Computed values

Within HSE06, substitutional Te on the O site (Te<sub>O</sub>) in monoclinic ZrO<sub>2</sub> (charge +1, spin 1/2, on the O site with 3 Zr at a mean 2.09 Å, about C1 symmetry, nucleus: O with 3 Zr at 2.05 to 2.31 Å, 2.64 Å from the atom with the most spin) (remark: this charge is never the stable one) is found to have a smallest-magnitude principal value of the ¹⁷O hyperfine tensor of -6.26 MHz, an oxygen-17 hyperfine interaction tensor eigenvalue with the middle absolute value of -6.37 MHz, a ¹⁷O HFC principal value A<sub>ii</sub> (greatest in magnitude) of -50.6 MHz and a core-polarization contribution to the ¹⁷O isotropic hyperfine coupling constant of 12.5 MHz.